DFT results

1. gaseous COF2⁺, doublet, cation of: carbonyl fluoride: ωB97X-D3(BJ) Hirshfeld charge on the C atom 0.51 e, Hirshfeld charge on the O atom 0.21 e, Hirshfeld charge on each F atom 0.14 e, Hirshfeld spin population on the C atom 0.04, Hirshfeld spin population on the O atom 0.89, Hirshfeld spin population on each F atom 0.04
2. OsAl in Pm-3m, Al vacancy: PBEsol + defect scattering theory (remark: not checked against measurements; spin-orbit coupling would change it) residual resistivity in the dilute limit 5.62 μΩ cm per at.%
3. amorphous multicomponent oxide with In, Ga and Zn cations in a mole ratio of 2:2:1, In atom (neighbours O at 2.09, 2.10 and 2.17 Å; H at 1.75 Å; nearest metal In at 3.42 Å; 1.75 Å from the defect) at interstitial H (charge -1; as H on metal; nearest metals In at 1.7 Å, In at 3.1 Å, In at 3.2 Å, Ga at 3.4 Å and Ga at 3.5 Å): HSE06 ΔSCF on r2SCAN geometries (remark: not checked against measurements; a learned potential made the glass; usually not the lowest form at this charge; includes a lasting rearrangement of the glass; without the cell's charged background, about 0.2 eV higher per unit of positive charge) core-level In 3d binding-energy shift (relative to its element's mean in the defect-free film) -0.06 eV
4. diffusion of the Cu vacancy along the (101)[010] symmetric tilt grain boundary in θ-CuAl2: DFT-PBEsol (remark: not checked against measurements; a lower structure of the clean boundary exists) migration barrier (along [010]) 1.09 eV, migration barrier (along [-101]) 1.09 eV, migration barrier in the easiest direction minus the bulk's 0.30 eV, migration barrier in the easiest direction minus the bulk's, plus the segregation energy 0.22 eV
5. gas-phase dissociative electron attachment e⁻ + MoMeF → MoF + CH3⁻: ωB97M-V//ωB97X-D3(BJ) (remark: not checked against measurements) thermochemical threshold energy at 0 K 2.39 eV
6. bare Ru(0001) slab, reaction Ru(chd)(CO)3 → C9H7O3Ru* + H* (by C-H scission; Ru(chd)(CO)3 = tricarbonyl(1,3-cyclohexadiene)ruthenium) at a full inhibitor layer of acetic acid (bound by AcOH → C2H3O2* + ½ H2; 7.6 per nm²), supercell area 1.57 nm², p_gas = 10 Pa: transition-state theory on r2SCAN+rVV10 (remark: not checked against measurements; a surface atom is drawn up, over an unknown barrier; from a constrained structure, not a true saddle; the inhibitors move aside, over an unknown barrier; with estimated vibrations) log10 of the prefactor of the reaction from the adsorbed state in s⁻¹ (250 °C) 10.2, log10 of the rate constant of the reaction from the adsorbed state in s⁻¹ (250 °C) -45.1
7. beta-silicon nitride, P_Si–Hf_Si center, charge state -1, C1 symmetry, close to Cs: HSE06 at r2SCAN's lattice (remark: the structure may be metastable in r2SCAN) bond length P-N (the shortest at the defect) 1.621 Å
8. RhH(PF3)3_ads on rhodium (111): rev-vdW-DF2 net Bader charge on the adsorbate -0.20 e, work function change on adsorption (one adsorbate per 1.57 nm²) 0.21 eV, highest harmonic wavenumber of the adsorbate 1087 cm-1